Calculated properties

Cs2PtC6N6 (space group P-31m) | r²SCAN | computed minimum direct band gap 6.006 eV
O10 Si3 Sr4 (space group I4/mmm, no. 139) | HSE | computed minimum direct band gap 5.924 eV
C20H10N4S2 (space group P-1, no. 2), under an applied pressure of 1 GPa | B3LYP | computed minimum direct band gap 1.753 eV
C20H12Cl2N4O4 (space group Cc) | mTASK | computed minimum direct band gap 2.016 eV